Simulation summary

Calculations on an ordered monolayer of the carboxylic acid C19H38O2 (R-COOH → RCOO* + ½ H2, R = octadecyl) on clean Al(111) (3.63 molecules/nm², 1 per cell) with r2SCAN+rVV10 on rev-vdW-DF2 geometries (remark: not checked against measurements) yield a work function of the uncoated surface of 4.17 eV.
With HISS, we obtain for Si on C's site near the interface of nitrided SiO2 on the polar faces of 4H-SiC (3.1 Å into the 4H-SiC from interface 2, the C face, (000-1), of 4H-SiC against nitrided SiO2, at a site bonded to 4 Si) (remark: one site in one model; a metastable level in HSE06; includes a wider rearrangement of the stack; not converged with the cell's size; a broken-symmetry spin state; the same calculation in HSE06 missed its lab check) a transition level above valence band of 4H-SiC (+3/+2) of 0.57 eV.
With r2SCAN with a full core hole, we obtain for an O atom (of a hydroxyl; neighbours Ga at 1.93 Å (which has 4 O), In at 2.35 Å (6 O); H at 0.975 Å; 0.97 Å from the defect) at interstitial H (charge +1; as a hydroxyl; nearest metals Ga at 2.4 Å, In at 2.6 Å, In at 2.8 Å, Zn at 2.9 Å and Ga at 3.1 Å) in InGaZnO4 quenched into the amorphous state at 270 K ps⁻¹ (broadening = 1 eV, energy calibrated to expt. ZnO peak) (remark: such values missed their lab check; a learned potential made the glass) an onset of the O K-edge absorption (where the cross-section reaches 0.25 Mb) of 533.74 eV, a centroid of the O K-edge absorption (over 528 to 548 eV) of 538.82 eV and a peak energy of the O K-edge absorption (the only peak) of 535.5 eV.
With RPBE//r2SCAN+rVV10, we obtain for the etch step (*N)2(*NH)SiF + HF(g) + HF(g) → (*N)2SiF2···*NH2 + HF(g) (HF adding across the Si-N back bond (to *NH), with a second HF as the proton's relay) on β-Si3N4 (0001) slab with 6.0 surface NH2 and 6.0 surface NH per square nanometer (surface unit cell of 1.50 nm²) (remark: r2SCAN+rVV10 missed its lab check on barriers; a higher saddle may lie on the way) an activation barrier (from the adsorbed state) of 1.28 eV, a transition-state energy (relative to the separated reactants) of 0.24 eV, a reverse barrier (from an intermediate) of 0.30 eV and an overall barrier (largest rise from any state to a later one, desorption included) of 1.69 eV.
With rev-vdW-DF2, we obtain for the SiH4/NiSi(111) adsorption system (Ni/Si-terminated, 1.7 CH2CHCH2/nm² preadsorbed) (1.16 nm² surface supercell) (remark: it may split as it lands) a shortest bond from adsorbate Si to surface Ni of 2.38 Å, a shortest bond from adsorbate Si to surface Si of 2.87 Å, a shortest bond from adsorbate H to surface Ni of 1.51 Å and a longest Si-H bond length within the adsorbate of 1.82 Å.
Calculations on the bond scission of adsorbed HCOO that gives CO2* and H* on iridium (100) with rev-vdW-DF2 (remark: this method missed its lab check) yield an activation barrier from the adsorbed reactant of 0.82 eV.
With r2SCAN with semicore states, we obtain for an O atom (bonded to 2 Ga and 1 Zn at 1.82 to 2.01 Å) in amorphous Ga-Zn oxide (Ga:Zn = 1:1) (defect-free, quenched sample 3) (remark: such values missed their lab check; a learned potential made the glass) a quadrupole coupling C_Q of ¹⁷O of 5.79 MHz.
Calculations on a surface Ti atom (bonded to 8 Si, and to C of the adsorbate; 0.1 Å above the adsorbate-free surface's top heavy atom) beside intact adsorbed BMe3 on bare, unpassivated (001) surface of the C54 polymorph of TiSi2 (θ = 0.64 nm⁻²) with PBEsol ΔSCF on r2SCAN+rVV10 geometries (remark: its lab check passed, but had no case like this; the thin slab distorts; the surface is metastable, as it has a lower form; a bond of the surface opens) yield a core-level Ti 2p3/2 binding-energy shift (relative to the substrate's own line) of 0.72 eV.
With DFT-r2SCAN, we obtain for BaTiO3 (barium titanium oxide) (P4mm, tetragonal) (tetragonal perovskite structure, tensile loading in the [101] direction, all other stress components relaxed) (remark: this method missed its lab check; in r2SCAN the structure is unstable, or nearly so, even before it's strained; the functionals may not fail in the same way; earlier instabilities weren't tested; the crystal gives way abruptly) an ideal tensile strength (first peak of the true stress) of 8.97 GPa.
Calculations on an O atom (bonded to H and C, and to Pd of the surface) of intact adsorbed MeOH on clean Pd(111) (θ = 0.95 nm⁻²) with r2SCAN on r2SCAN+rVV10 geometries yield a Bader charge of O (ground state) of -1.14 e, a Bader charge of O (with the core hole, counting its charge) of -0.81 e and an adsorbate's gain of Bader electrons with the core hole (which overstates the charge transfer) of 0.38.
Calculations on WF6(ads) on a-Ta2O5, OH site density 4.7 /nm² (molecularly adsorbed at 0.79 per nm²) with r2SCAN+rVV10 (remark: not checked against measurements; one small patch, and a learned potential made the glass; the surface is metastable, as it has a lower form) yield an adsorption energy (negative if bound) of -1.19 eV.
Calculations on an oxygen–hydrogen defect pair (O(i)–H(i)) in monoclinic HfO2 (net magnetization 0 μB (q = +1), 1 μB (q = 0), metastable geometry for q = 0) with HISS (remark: a lower electronic state was found; one charge is never the lowest (negative U); the host also self-traps holes; such barriers missed their lab check, and real ones can be far lower) yield a classical capture barrier from the configuration-coordinate curves (hole capture at charge 0) of 0.00 eV.
Calculations on the reaction CuO(Cp)* → CuO* + (Cp)* on Cu(111) with RPBE//rev-vdW-DF2 (remark: this method puts whole depositions too far uphill) yield a reaction energy (each species adsorbed separately) of 0.47 eV.
With DFT-r2SCAN, we obtain for B on Mg's site next to Sc on Mg's site in MgO (Fm-3m) (charge +1, Cs symmetry, atom: the defect's B, with 3 O and 3 Mg as neighbours) a single-atom (Einstein) wavenumber (stiffest axis, with all other atoms held) of 691 cm-1, a single-atom (Einstein) wavenumber (middle axis, with all other atoms held) of 657 cm-1 and a single-atom (Einstein) wavenumber (softest axis, with all other atoms held) of 639 cm-1.
Calculations on F interstitial near the amorphous HfO2/amorphous In3GaZn2O8 interface (distance to interface 2 = 0.6 Å, in a-HfO2, CN(Hf) = 1 at q = +1, CN(Hf) = 2 at q = -1) with HISS (remark: one site in one model; a metastable level in HSE06; includes a wider rearrangement of the stack; not converged with the cell's size; the same calculation in HSE06 missed its lab check) yield a transition level above valence band of amorphous In3GaZn2O8 (0/-1) of 1.41 eV.
With DFT-r2SCAN, we obtain for one impact of a neutral 25 eV Ar atom on α-quartz SiO2(0001) with a geminal silanol coverage of 9.7 nm⁻² after HF addition at 2.8 nm⁻² (incident along the normal, on a line that passes 1.49 Å from H 2.4 Å above the top and 1.65 Å from O 1.6 Å above the top, slab at 0 K, at the moment of the greatest force on the projectile) (remark: not checked against measurements; one trajectory, not a mean) a potential energy (relative to the slab at rest and the projectile far away) of 9.17 eV.
With DFT-HSE06, we obtain for a vacancy–boron defect pair (VSi–BC) in 4H-CSi (hexagonal (h) Si site and quasicubic (k) C site, spin moment 1 μB (q = +2) and 0 μB (q = +1), metastable at q = +1) (remark: it has rearranged away from the named sites; a lower state was found; one charge is never the lowest (negative U); the same atoms are lower as another defect) a transition level above valence band (+2/+1) of 1.32 eV and a transition level below conduction band (+2/+1) of 1.82 eV.
Calculations on a Cl atom (in Cl4Mo; bonded to Mo; Cl-Mo 2.31 Å) of the adsorbed product of the step MoCl5 → MoCl4* + Cl* on clean Au(111) (θ = 0.86 nm⁻²) with PBEsol ΔSCF on r2SCAN+rVV10 geometries (remark: its lab check passed, but had no case like this; the real surface's full reconstruction is left out; the product may have lower forms) yield a core-level Cl 2p3/2 binding energy (from the Fermi level, calibrated to one measured line) of 197.93 eV.
Calculations on a fluorine–niobium defect pair (F(i)–Nb(Zr)) in monoclinic O2Zr (P21/c, monoclinic) (charge -1, spin 1/2, about C1 symmetry, nucleus: F with 3 Zr at 2.19 to 2.40 Å and 4 O at 2.29 to 2.45 Å, part of the defect, 3.31 Å from the atom with the most spin) with r2SCAN on HSE06 geometries yield a net spin on the atom (in its Voronoi cell) of 0.004 electrons.
With optB86b-vdW, we obtain for In2SSe (GaSe structure) bilayer, AbbA BaaB, layers ordered Se-In-In-S then S-In-In-Se going up (site letters run upward through the stack, cations lowercase and anions uppercase) (remark: not checked against measurements; sensitive to the choice of valence shells) an interlayer spacing between the facing atomic planes of 2.946 Å.
Calculations on Mg on In's site next to a vacancy of P in zinc-blende InP (F-43m) (charge 0) with DFT-r2SCAN (remark: such values missed their lab check, which had only other elements; one k-point can split like atoms by about 0.3 eV) yield an initial-state In 3d binding-energy shift from the perfect crystal (mean over 2 atoms 2.9 Å from the defect's centre) of 0.45 eV, an initial-state P 2p binding-energy shift from the perfect crystal (one atom 3.1 Å from the defect's centre, the lower in value of 2 sorts there) of -0.44 eV, an initial-state P 2p binding-energy shift from the perfect crystal (mean over 2 atoms 3.1 Å from the defect's centre, the higher in value of 2 sorts there) of -0.38 eV, an initial-state In 3d binding-energy shift from the perfect crystal (one atom 3.6 Å from the defect's centre) of 0.74 eV, an initial-state P 2p binding-energy shift from the perfect crystal (mean over 2 atoms 4.2 Å from the defect's centre) of 0.09 eV and an initial-state P 2p binding-energy shift from the perfect crystal (mean over 2 atoms 4.3 Å from the defect's centre) of -0.08 eV.
With DD-r2SCAN, we obtain for a vacancy–aluminum defect pair (VO–AlY) in C-type O3Y2 (lowest-energy configuration for each charge state) (remark: not checked against measurements) a lowest principal value of the elastic dipole (positive if it expands the crystal) (charge 0) of -10.9 eV, a middle principal value of the elastic dipole (positive if it expands the crystal) (charge 0) of -7.1 eV and a highest principal value of the elastic dipole (positive if it expands the crystal) (charge 0) of -6.3 eV.
With rev-vdW-DF2, we obtain for the reaction ScCp3(g) + SiH3CH3(g) → ScSi(s) + 43/14 CpH(g) + 9/14 CH4(g) (remark: this method missed its lab check, putting depositions too far uphill) an electronic reaction energy of 1.56 eV, a reaction free energy with each gas at 1 bar (200 °C) of 0.39 eV, a reaction free energy with each gas at 1 bar (300 °C) of 0.13 eV and a reaction free energy with each gas at 1 bar (400 °C) of -0.11 eV.
With r2SCAN with semicore states, we obtain for an In atom (bonded to 5 O at 2.11 to 2.18 Å) in In-Ga-O in the amorphous phase (In:Ga at. ratio 1:1) (melt-quench model no. 5, without defects) (remark: such values missed their lab check, which had only other elements; a learned potential made the glass) a quadrupole coupling C_Q of ¹¹⁵In of 224 MHz.
Calculations on water attack facilitated by H3PO4(aq) on the SiN_x model cluster Si(NH2)3-NHSiH3 with rupture of the Si–N bond (extra explicit waters: 3, etchant: 1 M, mechanism: associative) with LC-ωPBE-D3(BJ)/SMD//B3LYP-D4 (remark: this method missed its lab check; probably overstates the barrier, as another protonated group would leave first; a lower path may exist; ωB97M-V's Si-N barriers are far below those from measured etch rates) yield a Gibbs energy barrier at 25 °C (largest rise from the reactants or any minimum reached first) of 40.2 kJ/mol and a log10 of the Eyring rate per bond in s⁻¹ (25 °C, 1 mol/L of etchant) of 5.7.
Calculations on gaseous Li(O2CH) (name: (formato)lithium) with G0W0@ωB97X-D3(BJ)//ωB97X-D3(BJ) yield a binding energy of occupied level 1 (counted from the highest, with levels of like energy grouped) of 10.6 eV.
Calculations on interstitial H (charge 0; as H on metal; nearest metals Zn at 1.8 Å, In at 2.0 Å, In at 2.7 Å, Zn at 2.9 Å and Zn at 3.6 Å) in amorphous In-Ga-Zn-O (In:Ga:Zn = 5:1:3) with DFT-HSE06 (remark: not checked against measurements; a learned potential made the glass; the structure isn't a minimum in HSE06) yield an energy relative to the mean of the two neighbouring charge states (positive if this form is never stable, counting only the hydride at -1) of 2.33 eV.
Calculations on Cu on Zn's site next to Si on Zn's site in wurtzite ZnO (P63mc) (charge +2, spin 1/2, about C1 symmetry, nucleus: Cu with 3 O at 1.88 to 1.89 Å, part of the defect and with the most spin) with PBEsol on HSE06 geometries (remark: transition-metal guests' couplings missed their lab check; much of the isotropic part may be the PAW potential's error; the orbital term is left out, and may be large) yield an isotropic ⁶³Cu hyperfine coupling a of -177 MHz.
With G0W0@ωB97X-D3(BJ)//ωB97X-D3(BJ), we obtain for gaseous n-C6H14 (name: hexane) a binding energy of occupied level 1 (counted from the highest, with levels of like energy grouped) of 11.2 eV, a binding energy of occupied level 2 (counted from the highest, with levels of like energy grouped) of 11.8 eV, a binding energy of occupied level 3 (counted from the highest, with levels of like energy grouped) of 11.8 eV, a binding energy of occupied level 4 (counted from the highest, with levels of like energy grouped) of 12.0 eV, a binding energy of occupied level 5 (counted from the highest, with levels of like energy grouped) of 12.4 eV and a binding energy of occupied level 6 (counted from the highest, with levels of like energy grouped) of 12.9 eV.
With r2SCAN on HSE06 geometries, we obtain for an oxygen–magnesium defect pair (OP–MgGa) in 3C-GaP (charge -1, spin 1/2, about Cs symmetry, nucleus: O with 2 Ga at 1.94 Å and 1 Mg at 2.00 Å, part of the defect, 2.89 Å from the atom with the most spin) (remark: in a test radical the isotropic part was over 25% off the all-electron value) an isotropic ¹⁷O hyperfine coupling a of -129 MHz and an axial ¹⁷O hyperfine coupling b (A∥ = a + 2b) of -8.97 MHz.
Calculations on a hydrogen–zirconium defect pair (H(i)–Zr(Al)) in wurtzite AlN (charge -1, spin 1/2, about Cs symmetry, nucleus: N with 4 Al at 1.83 to 1.92 Å, 3.63 Å from the atom with the most spin) with DFT-HSE06 yield an isotropic ¹⁴N hyperfine coupling a of 10.4 MHz, an axial ¹⁴N hyperfine coupling b (A∥ = a + 2b) of 0.85 MHz, a quadrupole coupling eQVzz/h of ¹⁴N of -0.81 MHz, a field-gradient asymmetry η of 0.07, a net spin on the atom (in its Voronoi cell) of 0.021 electrons and a net s spin on the atom (in its PAW sphere) of 0.003 electrons.
Calculations on the band of the symmetric stretch of H bonded to Mo and Si (mixed with the antisymmetric stretch of H bonded to Mo and Si; 2 modes per cell) at the reacting site before the step SiH2Cl* → SiH2* + Cl* (earlier: SiH2Cl2 dissociates at its bond to Cl) on clean Mo(110) (1.1 nm² supercell) with r2SCAN+rVV10 (remark: not checked against measurements) yield an infrared intensity (per cell, field normal to the surface) of 35 km/mol.